At the PET-MAD-S 1.6+D3(BJ) (machine-learned potential) level, a two-dimensional (2D) nanosheet of Sb2Se3 [Pnma] (thickness 1 layer) shows a formation energy of -0.18 eV per atom. According to DFT (LDA), a two-dimensional (2D) nanosheet of HfSTe [P3m1] (thickness 1 layer) has a density of states within about 0.2 eV of the Fermi level of 0.249 states/eV per atom. At the DFT-PBEsol level, ordered In0.25Ga0.5Al0.25P0.75Sb0.25 [Pm] shows a density of 4.395 g/cm³, a mean distance to the nearest neighbour of 2.423 Å, a lattice constant a of 6.990 Å, a lattice constant b of 4.035 Å, a lattice constant c of 13.48 Å and a β of the conventional cell of 99.79 °. According to DFT-PBE, a SrTiNi2Sb2(11-20) slab [R3m] (8.6 Å thick film) has an ionization potential of 3.72 eV. According to PBE0@PBE, a sheet of SbAsI6 [R3] (2 layers) has a computed band gap of 3.36 eV. At the PBE+D3(BJ) level, a hexagonal close-packed Zn(0001) slab (12.4 Å thick film) shows a surface energy of 0.81 J/m². Experiment gives the (0001) surface of Zn (P63/mmc) a surface energy of 0.4 J/m² (single crystal, (0001) face, 298 K, approximate value, cleavage). At the DFT-PBEsol level, the (010) surface of monoclinic HfO2 [P21/c] (7.7 Å film) shows a surface energy of 2.73 J/m². At the DFT (LDA) level, a ZrSiC2(11-20) slab [P3m1] (6.6 Å thick film) shows a computed band gap of 0.19 eV.